| Compound | Space group | System | Theory | Remark | Result |
|---|---|---|---|---|---|
| Y3Rh2NiIn3 intermetallic | P-62m, hexagonal | (10-10) surface, d_slab = 12.8 Å | HISS | - | density of states within about 0.2 eV of the Fermi energy 0.519 states/eV per atom |
| niobium molybdenum germanide (Nb4MoGe3) | I4/mcm, tetragonal | (101) surface, d_slab = 11.3 Å | r2SCAN meta-GGA | - | density of states within about 0.2 eV of the Fermi energy 0.492 states/eV per atom |
| Ba2IrO3 | Immm | - | BEEF-vdW | - | density of states within about 0.2 eV of the Fermi energy 0.285 states/eV per atom |
| Mn2Fe4Ni | R-3m | (0001) surface, 13.9 Å film | DFT (PBEsol) | - | density of states within about 0.2 eV of the Fermi energy 1.289 states/eV per atom; spin polarization ratio near the Fermi energy 3.65 %; highest spin magnetic moment among all atomic sites 1.959 μ_B |
| La3IrAu intermetallic | Cmcm, orthorhombic | (110) surface, d_slab = 11.9 Å | BEEF-vdW | - | density of states within about 0.2 eV of the Fermi energy 1.039 states/eV per atom |
| Co2Pt2Ni3 intermetallic | C2/m, monoclinic | (100) surface, d_slab = 8.0 Å | BEEF-vdW | - | density of states within about 0.2 eV of the Fermi energy 1.262 states/eV per atom; spin polarization ratio near the Fermi energy -73.76 %; highest spin magnetic moment among all atomic sites 1.945 μ_B |
| Sc5ZrAu4 intermetallic | P4/mmm, tetragonal | (110) surface, d_slab = 9.4 Å | DFT (PBEsol) | - | density of states within about 0.2 eV of the Fermi energy 1.007 states/eV per atom |
| AuCu3-type UPb3 | Pm-3m | (111) surface, 10.9 Å film | LDA (VWN) | not the ground state | density of states within about 0.2 eV of the Fermi energy 2.673 states/eV per atom; spin polarization ratio near the Fermi energy 80.03 %; highest spin magnetic moment among all atomic sites 2.376 μ_B |
| Mg4Ag5Bi intermetallic | P4/mmm, tetragonal | (110) surface, d_slab = 9.5 Å | HISS | - | density of states within about 0.2 eV of the Fermi energy 0.272 states/eV per atom |
| Ti4MnIr intermetallic | P4/mmm, tetragonal | - | DFT (PBEsol) | - | density of states within about 0.2 eV of the Fermi energy 1.239 states/eV per atom; spin polarization ratio near the Fermi energy -6.97 %; highest spin magnetic moment among all atomic sites 0.164 μ_B |
| Cu6Zn intermetallic | R-3, rhombohedral | - | DFT (PBEsol) | - | density of states within about 0.2 eV of the Fermi energy 0.276 states/eV per atom |
| lithium lanthanum germanide (LiLaGe2) | Pnma, orthorhombic | (001) surface, d_slab = 21.5 Å | r2SCAN meta-GGA | - | density of states within about 0.2 eV of the Fermi energy 0.232 states/eV per atom |
| Ir3Ni intermetallic | P4/mmm, tetragonal | (110) surface, d_slab = 5.7 Å | HISS | - | density of states within about 0.2 eV of the Fermi energy 0.690 states/eV per atom |
| Ta2AuAl intermetallic | I4/mmm, tetragonal | (100) surface, d_slab = 9.7 Å | vdW-DF3-opt1 | - | density of states within about 0.2 eV of the Fermi energy 0.725 states/eV per atom |
| Ta2VMo3 | P4/mmm | - | HISS+SOC | - | density of states within about 0.2 eV of the Fermi energy 0.586 states/eV per atom |
| Sn | Pa-3 | (110) surface, 8.5 Å film | DFT (PBEsol) | - | density of states within about 0.2 eV of the Fermi energy 0.528 states/eV per atom |
| Zn3In | - | (001) film, about 8 Å thick, with Pb for the outermost In | HSE06 hybrid DFT | doubtful | density of states within about 0.2 eV of the Fermi energy 0.170 states/eV per atom |
| LaIrIn4 intermetallic | Pmma, orthorhombic | (001) surface, d_slab = 14.9 Å | r2SCAN+SOC | - | density of states within about 0.2 eV of the Fermi energy 0.399 states/eV per atom |
| La4RuIr intermetallic | Cmmm, orthorhombic | (010) surface, d_slab = 14.2 Å | DFT (PBEsol) | - | density of states within about 0.2 eV of the Fermi energy 0.717 states/eV per atom |
| scandium aluminum silicide (ScAl2Si) | I-4m2, tetragonal | (100) surface, d_slab = 7.7 Å | DFT (PBEsol) | - | density of states within about 0.2 eV of the Fermi energy 0.550 states/eV per atom |
| Mg2NbPd3 intermetallic | P4/mmm, tetragonal | - | r2SCAN+D3(BJ)-ATM | - | density of states within about 0.2 eV of the Fermi energy 0.374 states/eV per atom |
| PdAuBi4 intermetallic | P2_1/c, monoclinic | (010) surface, d_slab = 6.8 Å | r2SCAN meta-GGA | doubtful | density of states within about 0.2 eV of the Fermi energy 0.543 states/eV per atom |
| Ca2N2S | C2/c | (010) surface, 7.7 Å film | DFT (PBEsol) | - | density of states within about 0.2 eV of the Fermi energy 0.465 states/eV per atom |
| MgNiIn intermetallic | Pnma, orthorhombic | (100) surface, d_slab = 17.0 Å | r2SCAN+rVV10 | - | density of states within about 0.2 eV of the Fermi energy 0.536 states/eV per atom |
| hexagonal NbSi2(11-20) surface | - | d_slab = 6.4 Å | DFT (PBEsol) | doubtful | density of states within about 0.2 eV of the Fermi energy 0.457 states/eV per atom |
| LiInF3 | - | (001) film, about 13 Å thick (on the ordered crystal's own axes), with Ga for the outermost In | WC | - | density of states within about 0.2 eV of the Fermi energy 0.358 states/eV per atom |
| Ca3AgGa3Sn2 intermetallic | P-62m, hexagonal | (10-10) surface, d_slab = 12.5 Å | DFT (PBEsol) | doubtful | density of states within about 0.2 eV of the Fermi energy 0.397 states/eV per atom |
| Mg5VRh6 | Cmmm | (010) surface, 19.4 Å film | r2SCAN meta-GGA | - | density of states within about 0.2 eV of the Fermi energy 0.428 states/eV per atom |
| CoNiCu4 intermetallic | Cm, monoclinic | (010) surface, d_slab = 4.9 Å | DFT-LDA | - | density of states within about 0.2 eV of the Fermi energy 0.859 states/eV per atom; spin polarization ratio near the Fermi energy -63.35 %; highest spin magnetic moment among all atomic sites 1.705 μ_B |
| W5Mo7 | C2/m | (100) surface, 6.7 Å film | HSE06 hybrid DFT | doubtful | density of states within about 0.2 eV of the Fermi energy 0.607 states/eV per atom |
| La6AgGa intermetallic | I4/mmm, tetragonal | - | r2SCAN meta-GGA | - | density of states within about 0.2 eV of the Fermi energy 1.176 states/eV per atom |
| Hf3Se2 | I4/mmm | - | optB86b-vdW | - | density of states within about 0.2 eV of the Fermi energy 0.324 states/eV per atom |